trigonal Fe<sub>4</sub>SrO<sub>7</sub> (P312, #149) / r2SCAN meta-GGA / formation energy -1.9 eV/atom
hexagonal Rh<sub>3</sub>SrSi<sub>2</sub> (P6/mmm, #191) / r2SCAN meta-GGA / formation energy -0.9 eV/atom
rhombohedral Cr<sub>3</sub>Cu<sub>2</sub>SbSe<sub>8</sub> (R-3m, #166) / r2SCAN meta-GGA / formation energy -0.6 eV/atom
rhombohedral Ac<sub>3</sub>YTe<sub>6</sub> (R-3c, #167) / r2SCAN+D4 / formation energy -1.8 eV/atom
monoclinic V<sub>2</sub>Ca<sub>3</sub>Na<sub>2</sub>F<sub>12</sub> (C2/m, #12) / r2SCAN+U / formation energy -3.6 eV/atom
hexagonal Pt<sub>3</sub>Ni<sub>2</sub>Sr (P6/mmm, #191) / r2SCAN meta-GGA / formation energy -0.5 eV/atom
orthorhombic SnZnN<sub>2</sub> (Pmc2<sub>1</sub>, #26) / HSE06 hybrid DFT / formation energy 0.0 eV/atom
Ba2NiIrO6 (C2/m) / r2SCAN+U / formation energy -2.0 eV/atom
Eu(PF6)Cl (P63/mmc) / r2SCAN+rVV10 / formation energy -3.1 eV/atom
rhombohedral AlCoGd (R-3m, #166) / r2SCAN meta-GGA / formation energy -0.3 eV/atom
rhombohedral La<sub>2</sub>CCl<sub>2</sub> (R-3m, #166) / r2SCAN+rVV10 / formation energy -1.7 eV/atom
monoclinic MnCrSi<sub>2</sub>P<sub>4</sub> (Pc, #7) / r2SCAN meta-GGA / formation energy -0.3 eV/atom
KNbSe2 (P63/mmc) / HSEsol / formation energy -1.2 eV/atom
Na2CoO3 (Cmc21) / r2SCAN+rVV10 / formation energy -1.5 eV/atom
orthorhombic Fe<sub>4</sub>Sr<sub>2</sub>GeP<sub>3</sub> (Amm2, #38) / r2SCAN meta-GGA / formation energy -0.6 eV/atom
tetragonal MgY<sub>2</sub>H<sub>3</sub> (P4/nmm, #129) / r2SCAN meta-GGA / formation energy -0.6 eV/atom
monoclinic TaGaO<sub>4</sub> (Pc, #7) / HSEsol / formation energy -2.6 eV/atom
Rb5Ca2Y5Se12 (Pm) / r2SCAN+rVV10 / formation energy -2.1 eV/atom
tetragonal ScPrSi (I4/mmm, #139), non-spin-polarized / GGA-PBE / formation energy -0.6 eV/atom
tetragonal Al<sub>11</sub>Ni<sub>2</sub>Ti<sub>3</sub> (I4/mmm, #139) / r2SCAN meta-GGA / formation energy -0.5 eV/atom
triclinic FeLi<sub>3</sub>SiO<sub>5</sub> (P1, #1) / PBE+U / formation energy -2.3 eV/atom
Ni3O4(OH)2 (P-1) / r2SCAN meta-GGA / formation energy -1.0 eV/atom
monoclinic Tc<sub>3</sub>Nb<sub>3</sub>Cs<sub>2</sub>S<sub>6</sub> (Pm, #6) / r2SCAN meta-GGA / formation energy -1.1 eV/atom
orthorhombic RuV<sub>3</sub>P<sub>4</sub> (Cmce, #64) / r2SCAN meta-GGA / formation energy -0.8 eV/atom